First-principles data

- Ti2In5 (P4/mbm), (1 0 0) surface, thickness t = 5.0 Å: hybrid DFT (HSE06) (remark: doubtful: it includes the strain energy of another functional's geometry) E_surf 1.26 J/m^2
- ordered ZrIn0.5Al0.5 (I-4m2), (1 0 0) surface, thickness t = 4.1 Å: DFT (r2SCAN) E_surf 1.61 J/m^2
- RhCu (I4_1/amd), (1 0 1) surface, thickness t = 9.9 Å: hybrid DFT (HSE06) (remark: doubtful: it includes the strain energy of another functional's geometry) E_surf 1.95 J/m^2
- Ag4SiSe4 (Cm), (0 1 0) surface, thickness t = 13.2 Å: HISS (remark: doubtful: it includes the strain energy of another functional's geometry) E_surf 0.25 J/m^2
- Sr3PbTe4 (P4/mmm), (1 1 0) surface, thickness t = 9.8 Å: hybrid DFT (HSE06) E_surf 0.28 J/m^2
- ZrCo2P2 (P-3m1), (11-20) surface, thickness t = 5.4 Å: MS-PBEl (remark: doubtful: it includes the strain energy of another functional's geometry) E_surf 1.92 J/m^2
- TaCoNiSi3 (R3m), (11-20) surface, 3.9 Å film: HSE12s (remark: doubtful: it includes the strain energy of another functional's geometry) E_surf 2.10 J/m^2
- Ta5Mn4Fe (P4/mmm), (1 1 0) surface, thickness t = 8.6 Å: hybrid DFT (HSE06) (remark: doubtful: it includes the strain energy of another functional's geometry) E_surf 2.73 J/m^2
- Zr3Au (P4/mmm), (1 1 0) surface, thickness t = 11.3 Å: DFT-LDA (remark: doubtful: it includes the strain energy of another functional's geometry) E_surf 1.85 J/m^2
- TlCl (Fm-3m), (0 0 1) surface, thickness t = 9.5 Å: DFT-LDA (remark: doubtful: it includes the strain energy of another functional's geometry) E_surf 0.16 J/m^2
- SrHN (Cmcm), (0 0 1) surface, thickness t = 13.6 Å: DFT-LDA (remark: doubtful: it includes the strain energy of another functional's geometry) E_surf 0.43 J/m^2
- YAlC (Cmcm), (110) surface, 6.5 Å film: DFT (PBEsol) E_surf 2.03 J/m^2
- NiSe (P42/mnm), (100) surface, 9.6 Å film: DFT-LDA (remark: doubtful: it includes the strain energy of another functional's geometry) E_surf 0.65 J/m^2
- Pd2Al (Pnma), (1 0 0) surface, thickness t = 8.1 Å: DFT (PBEsol) E_surf 1.89 J/m^2
- Pt2Cu (I4/mmm), (0 0 1) surface, thickness t = 22.3 Å: MEAM (force field) E_surf 2.08 J/m^2
- MnCo2Ga8 (Cmmm), (1 1 0) surface, thickness t = 6.4 Å: hybrid DFT (HSE06) (remark: doubtful: it includes the strain energy of another functional's geometry) E_surf 1.11 J/m^2
- ZrTiPd (P4/nmm), (001) surface, 10.5 Å film: DFT-LDA (remark: doubtful: it includes the strain energy of another functional's geometry) E_surf 2.52 J/m^2
- Ti3ZnN (P63/mmc), (10-10) surface, 19.6 Å film: OFR2 (remark: doubtful: it includes the strain energy of another functional's geometry) E_surf 2.10 J/m^2
- AgInSn3 (C2/m), (1 1 0) surface, thickness t = 12.7 Å: DFT (r2SCAN) E_surf 0.41 J/m^2
- CaTiO3 (R-3), (10-11) surface, thickness t = 17.4 Å: PET-OMAD-S (machine-learned potential) E_surf 0.99 J/m^2
- RuIr3 (Pm-3m), (1 1 1) surface, thickness t = 4.4 Å: DFT (r2SCAN) E_surf 2.59 J/m^2
- β-PtO2 (Pnnm), (100) surface, 8.9 Å film: SevenNet-l3i5 (machine-learned potential) E_surf 1.31 J/m^2
- TiNb2Mo (F-43m), (1 1 0) surface, thickness t = 9.1 Å: r²SCAN+rVV10 (remark: doubtful: it includes the strain energy of another functional's geometry) E_surf 2.44 J/m^2
- Hf4InC2Sb (P-6m2), (11-20) surface, thickness t = 5.0 Å: PET-OMat-S (machine-learned potential) E_surf 1.89 J/m^2